Computed values

1. low-density amorphous InGaZnO4 (5.53 g/cm³), Ga atom (bonded to 5 O; 3.85 Å from the defect) at an O vacancy holding one H (charge -1; as H on metal; the missing O was bonded to 1 In, 1 Ga and 2 Zn; nearest metals Zn at 1.9 Å, Ga at 1.9 Å, In at 2.3 Å, Zn at 2.4 Å and Ga at 3.5 Å): r²SCAN (remark: not checked against measurements; a learned potential made the glass; it may ionize in a larger cell; metals trap two of the electrons, and in HSE06 such forms are almost never as stable as charge +1; without the cell's charged background, about 0.2 eV higher per unit of positive charge; with the core hole its sign may differ) initial-state chemical shift of the Ga 1s binding energy from its mean in the defect-free film -0.19 eV, ΔEB(Ga 1s, initial state) with respect to the same site in the defect-free cell -0.09 eV